* Lu4Cd3O9 (C2/m): r²SCAN cell volume per atom 13.2 Å^3/atom
* chalcopyrite copper aluminum telluride: HSE06 with spin-orbit coupling spin splitting at the bottom of the conduction band with the HSE06 hybrid functional 23 meV, valley splitting at the valence band maximum (HSE06) 0.000 meV, Eg^dir − Eg (HSE06+SOC) 0.02 eV
* CoNiBe2 (F-43m): r²SCAN calculated density 5.98 g cm⁻³, formation energy ΔEcp relative to the most competing phases 270 meV per atom, cohesive energy 4.33 eV atom⁻¹, DOS(EF) 0.81 per eV per atom
* KAu3S2 (R-3m): HSEsol theoretical bandgap 2.39 eV
* HoAuCd (P-62m): r²SCAN cell volume per atom 22.2 Å^3/atom
* UPt2Ge2 (P4/nmm): r²SCAN calculated density 13.68 g cm⁻³, formation energy ΔEcp relative to the most competing phases -46 meV per atom, cohesive energy 5.67 eV atom⁻¹, DOS(EF) 0.45 per eV per atom
* Y3Ni (Pnma): PBE net magnetic moment μ 0.00 Bohr magnetons per atom
* Li2Ba6Cd2S9 (P3m1): r2SCAN+rVV10 formation enthalpy -1.89 eV atom⁻¹
* MgBeSiO4 (I-4): DD-r2SCANH excess of the smallest direct bandgap over the fundamental bandgap at the DD-r2SCANH level 0.41 eV
* SmOsSi3 (I4mm): PBE cell volume per atom 17.8 Å^3/atom
* KRh(CN)2 (Amm2): PBEsol formation enthalpy -0.14 eV atom⁻¹
* Cs2PaF7 (Pmmn): HSE06 theoretical bandgap 6.75 eV
* LiMg2Rh2Sb (Amm2): r²SCAN largest site-resolved magnetic moment 0.30 μB, Js 0.07 T, modulus of the electron spin polarization P(EF) 15 %, energy by which FM order is favored over the best competing order 7 meV per magnetic atom
* Pb2CuReO6 (P-1): r²SCAN formation enthalpy -1.40 eV atom⁻¹
* MgNiSb (R-3m): r2SCAN+rVV10 cell volume per atom 18.2 Å^3/atom
* TiTaB4 (R-3m): r²SCAN calculated density 8.26 g cm⁻³, formation energy ΔEcp relative to the most competing phases 27 meV per atom, cohesive energy 7.15 eV atom⁻¹, DOS(EF) 0.11 per eV per atom
* LiOsO2F2 (P2/c): a test of r2SCAN's magnetic order (no splitting calculated) HSE06-calculated average altermagnetic (AM) splitting of opposite-spin bands 0.000 eV
* La2Mn2Si2C (C2/m): r²SCAN net magnetic moment μ 0.00 Bohr magnetons per atom
* FeVF4 (P21/c): r2SCAN+U net magnetic moment μ 0.00 Bohr magnetons per atom
* Be6B2O9 (C2): r²SCAN bulk modulus K 217 GPa
* Zn7(ClO4)(NO3)13 (P3): HSE06 theoretical bandgap 4.35 eV
* CaMnTeO6 (P6_322): r2SCAN+U theoretical bandgap 3.07 eV
* CoF3 (Ibam): r2SCAN+U formation enthalpy -2.12 eV atom⁻¹; vs expt.: CoF3 (R-3c): formation enthalpy -193.8 kcal/mol (298 K)
* Ac2CoMnO6 (C2/m), element: Co: PBEsol+U+V average linear-response Hubbard U 8.46 eV, average intersite interaction V with the ligands from linear-response theory 0.88 eV, d-orbital contribution to the valence band maximum from PBEsol+U+V 12 %